With r2SCAN meta-GGA, we obtain for RaSc2O4 (space group Pnma) a calculated Kane energy of the transition across the least direct gap of 0.00 eV.
With r2SCAN+U, we obtain for Sr2NbVO6 (space group I4/m) a calculated Kane energy of the transition across the least direct gap of 0.00 eV, a calculated height of the onset of absorption above the band gap of 1.79 eV, a birefringence at 589 nm of 0.146 and a refractive index at 589 nm of 2.83.
Calculations on Li2Ca11Si4S14 (space group P-3m1) with r2SCAN+rVV10 yield a calculated Kane energy of the transition across the least direct gap of 1.36 eV.
Calculations on Li2Nb4O11 (space group R3c) (gap: HSE06, wavelength: 589, thickness: 500) with r2SCAN meta-GGA yield a calculated Kane energy of the transition across the least direct gap of 0.16 eV.
With r2SCAN meta-GGA, we obtain for Mg2Ti3O8 (space group Pmn2_1) (gap: HSE06, wavelength: 589, thickness: 500) a calculated Kane energy of the transition across the least direct gap of 0.18 eV.
With r2SCAN meta-GGA, we obtain for Ba4Zr3TeO12 (space group Im-3m) a calculated Kane energy of the transition across the least direct gap of 3.65 eV.
With r2SCAN+U, we obtain for Ti2O3 (space group Cc) a calculated Kane energy of the transition across the least direct gap of 0.08 eV, a calculated height of the onset of absorption above the band gap of 0.06 eV, a birefringence at 589 nm of 0.332 and a refractive index at 589 nm of 2.29.
With r2SCAN+rVV10, we obtain for Ga2Te5 (space group C2/m) a calculated Kane energy of the transition across the least direct gap of 0.11 eV.
Calculations on Ga2Se3 (space group Cmc2_1) with r2SCAN meta-GGA yield a calculated Kane energy of the transition across the least direct gap of 0.16 eV.
With r2SCAN meta-GGA, we obtain for ordered CdTa0.5Nb0.5O3 (space group P3) a calculated Kane energy of the transition across the least direct gap of 1.24 eV.
With r2SCAN+rVV10, we obtain for Cd9Ga4Te11 (space group Pmm2) a calculated Kane energy of the transition across the least direct gap of 1.86 eV.
With r2SCAN+U, we obtain for Na4CuO3 (space group Immm) a calculated Kane energy of the transition across the least direct gap of 0.00 eV, a calculated height of the onset of absorption above the band gap of 0.69 eV, a birefringence at 589 nm of 0.573 and a refractive index at 589 nm of 1.82.
Calculations on alpha-Hg2MoO4 (space group C2/c) with r2SCAN meta-GGA yield a calculated Kane energy of the transition across the least direct gap of 1.76 eV.
With r2SCAN meta-GGA, we obtain for W8Mo3Te6S16 (space group P321) a calculated Kane energy of the transition across the least direct gap of 0.00 eV.
With r2SCAN meta-GGA, we obtain for B3 AlSb a calculated Kane energy of the transition across the least direct gap of 17.59 eV.
With r2SCAN+rVV10, we obtain for KLaP2Se6 (space group P2_1/c) a calculated Kane energy of the transition across the least direct gap of 0.16 eV.
Calculations on RhVO4 (space group C2/m) with r2SCAN+U yield a calculated Kane energy of the transition across the least direct gap of 0.00 eV, a calculated height of the onset of absorption above the band gap of 0.14 eV, a birefringence at 589 nm of 0.375 and a refractive index at 589 nm of 3.49.